First-principles data

orthorhombic CaAu<sub>2</sub>Zn<sub>5</sub> (Immm), (100) surface plane, 9.5 Å film | r2SCAN | surface energy 1.0 J/m²
tetragonal Ir<sub>4</sub>Al (I4/m), (110) surface plane, 8.5 Å film | HSE06 (remark: doubtful: it includes the strain energy of another functional's geometry) | surface energy 3.1 J/m²
tetragonal AuCu<sub>2</sub>SiS<sub>4</sub> (I-42m), (100) surface plane, 5.4 Å film | r²SCAN+SOC (remark: doubtful: it includes the strain energy of another functional's geometry) | surface energy 0.5 J/m²
monoclinic K<sub>2</sub>SCl<sub>6</sub> (C2/m), (001) surface plane, 11.1 Å film | LDA (remark: doubtful: it includes the strain energy of another functional's geometry) | surface energy 0.1 J/m²
YNi2Cu4 (I4/mmm), (101) surface, 3.8 Å film | HSE06 (remark: doubtful: it includes the strain energy of another functional's geometry) | surface energy 1.6 J/m²
monoclinic Au<sub>2</sub>Ag<sub>3</sub> (C2/m), (001) surface plane, 9.1 Å film | HSE06 (remark: doubtful: it includes the strain energy of another functional's geometry) | surface energy 1.0 J/m²
Cd4HgS4Te (Imm2), (100) surface, 8.5 Å film | r²SCAN+rVV10 (remark: doubtful: it includes the strain energy of another functional's geometry) | surface energy 0.5 J/m²
monoclinic Pb<sub>4</sub>SnS<sub>2</sub>Se<sub>3</sub> (Cm), (010) surface plane, 6.4 Å film | PBEsol | surface energy 0.5 J/m²
trigonal ZrPd<sub>2</sub>O<sub>6</sub> (P-31m), (11-20) surface plane, 5.1 Å film | PBEsol | surface energy 1.4 J/m²
orthorhombic V<sub>2</sub>Pt (Fmmm), (001) surface plane, 5.9 Å film | PBEsol | surface energy 3.4 J/m²
LaPdSb2 (P4/nmm), (100) surface, 6.7 Å film | optB88-vdW (remark: doubtful: it includes the strain energy of another functional's geometry) | surface energy 0.9 J/m²
tetragonal Mg<sub>4</sub>GaSn<sub>5</sub> (P4/mmm), (110) surface plane, 9.4 Å film | HISS (remark: doubtful: it includes the strain energy of another functional's geometry) | surface energy 0.4 J/m²